DFT results

- HfZrSiO6 (space group P1): MS2 (remark: doubtful: it includes the strain energy of another functional's geometry) energy of mixing from HfZr2O6 and HfSi2O6 in the C2 structure -3.042 meV/atom